DFT results

crystal & space group & case & functional & remark & result & measured \\
\hline
ScNb$_{2}$B$_{6}$ & P6/mmm, no. 191 & (10$\bar{1}$2) surface plane & r²SCAN & - & E$_{vac}$ − E$_{F}$ 4.0 eV & - \\
AcGaN & R$\bar{3}$m, no. 166 & (0001) surface plane & r2SCAN+rVV10 & - & γ$_{surf}$ 1.1 J m⁻² & - \\
spinel Co$_{3}$O$_{4}$ & - & - & r²SCAN & - & density 6.14 g cm⁻³; E$_{compound}$ − E$_{competing}$ phases -98 meV/atom; atomisation energy per atom 5.01 eV/atom & density = 6.07 g/cm³ (spinel), cohesive energy = 4.6535 eV per atom (cubic, 0 K) \\
HfTa2N & P4/nmm & - & the Boltzmann equation for a metal (on r2SCAN's electron-phonon coupling, with PBEsol's spin-orbit correction) & - & electron mean free path λ (300 K) 3.5 nm; intrinsic (phonon-limited) resistivity ρ at 300 K 37.66 μΩ-cm; line resistivity at 8 nm linewidth and 300 K (square cross-section, r2SCAN with any spin-orbit coupling correction) 43.8 μΩ-cm; Drude momentum relaxation time of electrons at 300 K in r2SCAN, with any spin-orbit coupling correction included 6.7 fs; resistivity anisotropy ρ$_{max}$/ρ$_{min}$ (r2SCAN, with any spin-orbit correction) 1.83; lowest principal value of ρ$_{e}$-ph at 300 K from r2SCAN with any correction for spin-orbit interaction 31.98 μΩ-cm & - \\
CuGa$_{3}$P$_{2}$Se$_{2}$ & P$\bar{4}$m2, no. 115 & temperature: 300, bands: hse06, carriers: electrons, doping: 19 & r2SCAN's bands fitted to HSE06's (with spin-orbit coupling) & - & bandgap of the input band structure (HSE06 with SOC) 1.58 eV & - \\
D019 Ti$_{3}$In & - & - & r2SCAN, for the best-conducting or the mean polarisation & above a zero of ε1 at 0.11 eV that is too damped to count & energy ħω_pl of the lowest plasma resonance (highest-conductivity or mean polarisation) 14.44 eV & - \\
Y$_{3}$Pt$_{4}$Ge$_{6}$ & P2$_{1}$/m, no. 11 & (10$\bar{2}$) surface plane & r²SCAN & - & γ$_{surf}$ 1.2 J m⁻² & - \\
SrNb$_{8}$O$_{14}$ & Pbam, no. 55 & - & r²SCAN & - & total magnetic moment per atom 0.0 Bohr magnetons per atom & - \\
TiPtSi & Pnma & - & r2SCAN, with independent particles & - & optical constant k of the film at 248 nm 2.20; film refractive index at 248 nm 2.51 & - \\
Au$_{4}$SnO$_{4}$ & P4$_{2}$/n, no. 86 & - & AMSET without the carriers' screening of phonons (r2SCAN's bands fitted to HSE06's, with spin-orbit coupling) & - & relative contribution of polar optical phonons to hole scattering in the pure crystal at 600 K 81 %; ratio of the maximum p-type power factor along the best axis to the worst-axis power factor at the same carrier concentration (AMSET, 600 K) 1.9; p-type PF_max (AMSET, best axis, 600 K) 8.9 μW/(cm K²); σ (p = 10¹⁹ cm⁻³, 600 K, AMSET) 5 S/cm; hole drift mobility μ computed using AMSET at a carrier density of 10¹⁹ cm⁻³ and 600 K 3 cm2/V·s & - \\
GaSb2Te4 & R-3m & - & r2SCAN+rVV10 & - & density 6.45 g cm⁻³; E$_{compound}$ − E$_{competing}$ phases 76 meV/atom; atomisation energy per atom 2.80 eV/atom; DOS at the Fermi level 0.45 per eV per atom & - \\
PtAu$_{2}$Sn$_{4}$ & C2/m, no. 12 & (20$\bar{1}$) surface plane & r2SCAN+rVV10 & - & γ$_{surf}$ 0.8 J m⁻² & - \\